Calculated properties

r2SCAN+rVV10 predicts that ordered Mg0.5Hg0.5O (R-3m, rhombohedral) has a magnetic moment of 0.00 μB per atom.

r2SCAN gives Y2Be2SiO7 (P-421m) a magnetic moment of 0.00 μB per atom.

r2SCAN predicts that PtGa (P6_3/mmc, hexagonal) has a magnetic moment of 0.00 μB per atom.

r2SCAN predicts that Fe5Ir7 (Cmmm, orthorhombic) has a magnetic moment of 0.18 μB per atom.

r2SCAN gives Sr8Ni4O15 (Pmmm, orthorhombic) (remark: the magnetic order is undecided) a magnetic moment of 0.09 μB per atom.

r2SCAN+rVV10 gives SrCaScO3Cl (P4/nmm, tetragonal) a magnetic moment of 0.00 μB per atom.

r2SCAN predicts that Sr2ZnN2 (I4/mmm, tetragonal) has a magnetic moment of 0.00 μB per atom.

r2SCAN predicts that LiFe4N4 (P-43m, cubic) has a magnetic moment of 0.00 μB per atom.